First-principles data

| crystal | symmetry | case | functional | result |
|---|---|---|---|---|
| AlTiN$_{2}$ | Pmmn | - | PBEsol+DMFT | largest long-lived d-shell local moment in the paramagnetic state 0.124 μB; max. d-shell μ$_{inst}$ 1.422 μB; mass enhancement m*/m 1.194 |
| MoSrTeO$_{6}$ | P312 | constrained to the SrMnTeO$_{6}$ lattice | r2SCAN | conduction-band effective mass 2.66 m_e |